Computed values

Crystal, System, Method, Remark, "Overall reaction energy, normalized per atom removed [eV]"
clean MgO(100) surface, "reaction Mg* + 2 CH3COOH(g) → Mg vacancy holding 2 H + Mg(CH3COO)2(g) at a top Mg atom (originally bonded to 5 O), 1.41 nm² slab cell", r2SCAN+rVV10, this method missed its lab check on which materials etch, 0.55
YF3 (010) surface, "reaction Y* + 3 F* + SiH4(g) → Y vacancy + YHF2(g) + SiH3F(g) at a top Y atom (originally bonded to 8 F), 1.66 nm² slab cell", HSE06-D3(BJ)//r2SCAN+rVV10, r2SCAN+rVV10 missed its lab check on which materials etch, 7.21
CuI (110) surface, "reaction Cu* + I* + pyridine(g) → Cu vacancy + CuI(py)(g) (py = pyridine) at a top Cu atom (originally bonded to 3 I), 1.52 nm² slab cell", rev-vdW-DF2//r2SCAN+rVV10, not checked against measurements; includes a rearrangement of the surface; the vacancy's form may be peculiar to r2SCAN+rVV10, 1.24
bare bixbyite Y2O3(111), "reaction Y* + 3 H(Me2amd)(g) → Y vacancy holding 3 H + Y(Me2amd)3(g) (Me2amd = N,N'-dimethylacetamidinate) at a top Y atom (originally bonded to 5 O), 1.94 nm² cell", r2SCAN+rVV10, this method missed its lab check on which materials etch, 0.78